{"formula": "pristine β-Ga₂O₃(010)", "case": "band of the torsion of CH3 bonded to Si (mixed with the rock of CH3 bonded to Si; one mode per cell) at the reacting site after the step SiMe3(NMe2) → SiMe3* + NMe2*, 1.4 nm² per periodic cell", "xc": "r²SCAN+rVV10", "remark": "the product may have lower forms; less sure, as it couples to atoms that were held", "contrib. of named motion to band [%]": 42}
{"formula": "Pt₂Al₃", "sg": "P3̄m1", "case": "unsupported nanowire of diameter 0.44 nm with its axis along [0001], made, 5 atoms/cell, cell formula Al₃Pt₂", "xc": "PBEsol on rescaled r²SCAN geometries", "g(E_F), electronic density of states per atom at the Fermi level [states/(eV atom)]": 0.161}
{"formula": "initially bare Ag(100), after adsorbing 6.0 F per nm²", "case": "reaction HF(g) → F(surface) + 1/2 H2(g), 1.33 nm² cell", "xc": "RPBE//r²SCAN+rVV10", "remark": "r2SCAN+rVV10 missed its lab check", "mean ΔE_rxn from zero up to this coverage [eV]": 0.42}
{"formula": "amorphous HfO₂ with 2 F substituted for each O at 7.5 per nm², from the bare surface", "case": "recoil ejection of HfF from the surface, recoil group: whole HfF, direction: outward normal, Hf-F bonds to surface: 6, depth of group's Hf below highest atom: 1.82 Å, cell: 1.19 nm², temperature: 0 K", "xc": "DFT (r2SCAN)", "remark": "a learned potential made the glass", "mean Hf–F anchoring bond length, pre-kick [Å]": 2.10, "length of the group's internal Hf-F bond before the kick [Å]": 1.86, "sum of Bader charges over the group's atoms prior to recoil [e]": 2.17, "Bader charge on the kicked Hf atom before the kick [e]": 2.80, "mean Bader charge ⟨q_F⟩ of its bonding partners before the recoil [e]": -0.74}
{"formula": "CH₃O on F-precovered Rh(111) (9.9 F/nm²)", "case": "slab cell with a surface area of 1.01 nm²", "xc": "optB88-vdW//rev-vdW-DF2", "remark": "the same calculation in rev-vdW-DF2 missed its lab check on clean surfaces", "energy of formation from CH₄(g), H₂O(g) and H₂(g) [eV]": 0.54, "coverage-induced change in adsorption energy from the clean surface (positive if weaker) [eV]": -0.22}
{"formula": "SiO₂/4H-SiC(11̄00) interface", "case": "Si dangling bond (backed by three C) (charge +1; 0.6 Å into the 4H-SiC from the interface; nearest its centre are Si at 0.0 Å, O at 1.8 Å and C at 1.8 Å) in a stack", "xc": "PBEsol on HSE06 geometries", "remark": "atoms' shifts narrowly missed their lab check; one small model of the interface", "defect-induced Si 2p core-level binding energy shift (initial-state approximation, mean of 3 atoms at 3.1 Å from the defect centre, lower-valued of 2 groups there) [eV]": 0.52, "mean initial-state Si 2p core-electron binding energy shift (ΔCEBE) induced by the defect on 2 atoms lying 3.1 Å from its centre, the higher in value of 2 classes at that radius [eV]": 0.57, "initial-state Si 2p XPS shift produced by the defect at a single atomic site 3.2 Å from its center [eV]": 1.22, "initial-state C 1s XPS shift produced by the defect at a single atomic site 3.3 Å from its center [eV]": 0.51, "defect-induced C 1s BE shift without final-state effects (mean of 2 atoms 3.4 Å from the defect center) [eV]": 0.44}
{"formula": "BN", "sg": "F-43m", "case": "Mg on B's site next to Mg on B's site, charge 0, spin 1, about C2v symmetry, nucleus: N with 3 B at 1.50 to 1.51 Å and 1 Mg at 1.81 Å, 3.05 Å from the atom with the most spin, mean of 4 alike", "xc": "hybrid DFT (HSE06)", "remark": "probably depends on the cell's size", "smallest-magnitude principal value of the ¹⁴N hyperfine tensor [MHz]": -0.46, "¹⁴N A-tensor eigenvalue of intermediate magnitude [MHz]": -0.56, "largest-magnitude principal component of the nitrogen-14 hyperfine interaction [MHz]": 6.30, "core-polarization correction to the ¹⁴N Fermi-contact hyperfine coupling [MHz]": -2.39}
{"formula": "EtSH adsorbed on bare Ge(111), with adatoms and rest atoms (2×2)", "case": "coverage 0.60 per nm², intact", "xc": "HSE06-D3//r²SCAN+rVV10", "remark": "the same calculation in r2SCAN+rVV10 missed its lab check; a bond of the surface opens", "adsorption energy (negative if bound) [eV]": -0.79}
{"formula": "freestanding (101)-oriented rutile GeO₂ (P42/mnm) film 6 cation layers thick", "case": "2×1 cell of area 46 Å², 2 O added to each side in a peroxo configuration", "xc": "r²SCAN+rVV10", "remark": "not checked against measurements", "surface stress component parallel to the 8.81 Å lattice vector (positive = tensile) [N/m]": -0.20, "surface stress τ transverse to the 8.81 Å unit-cell edge (τ > 0 tensile) [N/m]": -0.62, "magnitude of the surface stress f_xy (x along the 8.81 Å cell edge) [N/m]": 0.44}
{"formula": "aqueous oxidation of the Ge-H bond of Ge(SiH₃)₃-H (a SiGe cluster model) by H₂O₂ with F⁻", "case": "one-step oxidation by 1 molar preassociated etchant with 3 added explicit waters", "xc": "LC-ωPBE-D3(BJ)/SMD//B3LYP-D4", "remark": "this method missed its lab check", "free energy of the pre-reaction complex with respect to the isolated reactants at 25 °C [kJ mol⁻¹]": 18.6, "Gibbs free energy of activation from the separated reactants, Ge–O and H–O forming, Ge–H and O–O breaking, H transferred, T = 25 °C [kJ mol⁻¹]": 181.2, "ΔG_PC relative to isolated reactants (T = 25 °C) [kJ mol⁻¹]": -324.6}
{"formula": "Mn solute at the CSL-matched Rh(111)‖Ti(0001) interface", "case": "1.00 nm² of interface per solute atom, supercell with 16:13 surface cells, rotation angle 13.9°, in-plane strains in Ti of 1.6% and 1.6%", "xc": "DFT (PBEsol)", "remark": "not checked against measurements; an idealized interface, with no sites tried inside the Ti", "minimum segregation energy over all sites, relative to a substitutional site in bulk Rh (negative if bound) [eV]": 0.06}
{"formula": "the third transition state in the aqueous cleavage of the Si-Si bond of Si(OH)3-Si(OH)3 (a cluster model of silicon) by HF2⁻", "case": "3 further explicit waters, etchant at 1 mol/L, associative path; at this point: H transfer", "xc": "ωB97M-V/SMD//B3LYP-D4", "central Si atomic charge (IAO) [e]": 1.96, "intrinsic atomic orbital (IAO) charge of the departing silicon [e]": 1.14}